First-principles data

Cd15Hg16O16PdSe16 [#1] / DFT (r2SCAN) / E_form -0.59 eV per atom
ZrTaN (zirconium tantalum nitride) [#129] / DFT (r2SCAN) / E_form -1.28 eV per atom
Hf-V-Ga compound HfVGa [#139] / r2SCAN+rVV10 / E_form -0.43 eV per atom
AgBHg2S4 [#31] / DFT (r2SCAN) / E_form -0.28 eV per atom
LiHf3N4 [Pm-3m] / DFT (r2SCAN) / E_form -1.78 eV per atom
La24YGa7O48 (lanthanum yttrium gallium oxide) [#8] / r2SCANh / E_form -3.40 eV per atom
Ba2S3 (barium sulfide) [#109] / DFT (r2SCAN) / E_form -1.93 eV per atom
HfMn [Fd-3m] / DFT (r2SCAN) / E_form -0.13 eV per atom